We ran DFT (PBEsol) on Pt<sub>6</sub>Ti<sub>2</sub>HfSr<sub>3</sub> (Cmmm) and found that its D(E) averaged from about 0.4 eV below to about 0.4 eV above E<sub>F</sub> is 0.628 states/eV per atom, its polycrystalline shear modulus in the Voigt-Reuss-Hill approximation is 37.94 GPa, its E<sub>Hill</sub> is 101.7 GPa, its frequency of the highest optical mode at Γ in the computed cell is 251.4 cm^-1, its ΔH<sub>mix</sub> relative to SrHfPt<sub>2</sub> (P4/mmm) and SrTiPt<sub>2</sub> (P4/mmm) is 5.374 meV/atom and its Hill-averaged Poisson ratio is 0.340.
When Ga2AlN2Sb (P3m1) is calculated with WC, the D(E) averaged from about 0.4 eV below to about 0.4 eV above E<sub>F</sub> is 0.189 states/eV per atom.
When CuPd<sub>3</sub>Mn<sub>2</sub> (P4/mmm) is calculated with HSE06 hybrid DFT (remark: doubtful: it relaxed to a cell whose proportions differ from the given one's by over 8%), the D(E) averaged from about 0.4 eV below to about 0.4 eV above E<sub>F</sub> is 0.216 states/eV per atom and the maximum site-projected spin moment is 4.499 Bohr magnetons.
When AgMgSeSO<sub>6</sub> (Cm) is calculated with DFT (PBEsol), the D(E) averaged from about 0.4 eV below to about 0.4 eV above E<sub>F</sub> is 0.237 states/eV per atom, the polycrystalline shear modulus in the Voigt-Reuss-Hill approximation is 20.39 GPa, the E<sub>Hill</sub> is 54.18 GPa, the frequency of the highest optical mode at Γ in the computed cell is 1083 cm^-1, the Hill-averaged Poisson ratio is 0.328 and the polycrystalline P-wave velocity is 4.479 km s⁻¹.
When ZrSc2Pt3Pd3In3 (Imm2) (-1% biaxial strain in the (100) plane) is calculated with HSE06 hybrid DFT, the D(E) averaged from about 0.4 eV below to about 0.4 eV above E<sub>F</sub> is 0.402 states/eV per atom, the strain energy per atom is 2.582 meV/atom and the average in-plane stress (tensile positive) is -2.436 GPa.
We ran DFT (PBEsol) on PbSnCu<sub>4</sub>Se<sub>6</sub> (Cm) and found that its D(E) averaged from about 0.4 eV below to about 0.4 eV above E<sub>F</sub> is 0.390 states/eV per atom, its polycrystalline shear modulus in the Voigt-Reuss-Hill approximation is 18.97 GPa, its E<sub>Hill</sub> is 51.72 GPa, its Hill-averaged Poisson ratio is 0.363, its polycrystalline P-wave velocity is 3.751 km s⁻¹ and its S-wave velocity of the polycrystalline material is 1.740 km s⁻¹.
When GaFe<sub>2</sub>B<sub>2</sub> (P2/m) is calculated with HSE06 hybrid DFT, the D(E) averaged from about 0.4 eV below to about 0.4 eV above E<sub>F</sub> is 0.194 states/eV per atom, the spin polarisation of the electronic states near the Fermi level is -39.76 % and the maximum site-projected spin moment is 1.909 Bohr magnetons.
We ran r2SCAN+D3(BJ)-ATM on AlGa<sub>4</sub>BN<sub>2</sub>As<sub>4</sub> (Cm) and found that its D(E) averaged from about 0.4 eV below to about 0.4 eV above E<sub>F</sub> is 0.066 states/eV per atom and its ΔH<sub>mix</sub> relative to Ga<sub>2</sub>AlNAs<sub>2</sub> (P3m1) and Ga<sub>2</sub>BNAs<sub>2</sub> (P3m1) is 20.26 meV/atom.
We ran optB88-vdW on Nb<sub>6</sub>CN<sub>2</sub> (P-31m) and found that its D(E) averaged from about 0.4 eV below to about 0.4 eV above E<sub>F</sub> is 0.400 states/eV per atom and its ΔH<sub>mix</sub> relative to Nb<sub>2</sub>N (P-31m) and Nb<sub>2</sub>C (P-31m) is -6.926 meV/atom.
When Cu<sub>5</sub>Ag<sub>3</sub> (Cmmm) is calculated with HISS, the D(E) averaged from about 0.4 eV below to about 0.4 eV above E<sub>F</sub> is 0.229 states/eV per atom.
We ran DFT (PBEsol) on Co<sub>2</sub>Rh<sub>3</sub>Ca<sub>2</sub>B<sub>4</sub> (Fmmm) and found that its D(E) averaged from about 0.4 eV below to about 0.4 eV above E<sub>F</sub> is 0.355 states/eV per atom, its polycrystalline shear modulus in the Voigt-Reuss-Hill approximation is 97.36 GPa, its E<sub>Hill</sub> is 245.8 GPa, its Hill-averaged Poisson ratio is 0.262, its polycrystalline P-wave velocity is 6.724 km s⁻¹ and its S-wave velocity of the polycrystalline material is 3.816 km s⁻¹.
We ran DFT-LDA on MoTi<sub>3</sub>Zr<sub>2</sub>C<sub>6</sub> (P4/mmm) and found that its D(E) averaged from about 0.4 eV below to about 0.4 eV above E<sub>F</sub> is 0.339 states/eV per atom.
When Ta2V3Al (R-3m) is calculated with HISS, the D(E) averaged from about 0.4 eV below to about 0.4 eV above E<sub>F</sub> is 0.744 states/eV per atom.
We ran rMS-RPBEl on PbTe<sub>2</sub> (I4/mcm) and found that its D(E) averaged from about 0.4 eV below to about 0.4 eV above E<sub>F</sub> is 0.177 states/eV per atom.
We ran v2-sregTM on PdTe5 (P2/m) and found that its D(E) averaged from about 0.4 eV below to about 0.4 eV above E<sub>F</sub> is 0.427 states/eV per atom.
We ran vdW-DF2 on In<sub>3</sub>AlCuAg (I2<sub>1</sub>2<sub>1</sub>2<sub>1</sub>) and found that its D(E) averaged from about 0.4 eV below to about 0.4 eV above E<sub>F</sub> is 0.445 states/eV per atom and its ΔH<sub>mix</sub> relative to AgCuIn<sub>4</sub> (P4/mmm) and AgCuAl<sub>4</sub> (P4/mmm) is 49.96 meV/atom.